[LDA] CsC₂O₂ (C2/m, monoclinic): mean atomic volume = 17.2 Å3/atom
[revPBE0] Li₃RhO₄ (Cmmm, orthorhombic): largest local magnetic moment (spin contribution) = 0.996 μB
[r2SCAN] HfTiSn₂C₄ (P3m1, trigonal), (112̄0) in-plane biaxial strain of -3%, no out-of-plane cell relaxation: static ε_r = 16.4
[HSE06] KAgCdSe₂ (P2/c, monoclinic): calculated band-gap energy = 2.45 eV
[SevenNet-l3i5 (machine-learned potential)] AuCuGa2Se4 (I-4), on the lattice of AuCuIn2Se4: lowest zone-center optical phonon frequency (negative if imaginary) = 11.66 cm^-1
[r2SCAN] Rb3TeO3F3 (R3), on the lattice of Cs3TeO3F3 (remark: without LO-TO splitting): highest Γ-point phonon frequency = 746 cm^-1
[PBEsol] Rb₂CuBi (Cmcm, orthorhombic): mean atomic volume = 36.7 Å3/atom
[SevenNet-0+D3(BJ) (machine-learned potential)] Al₂WO₆ (P3̄1m, trigonal): mean atomic volume = 9.5 Å3/atom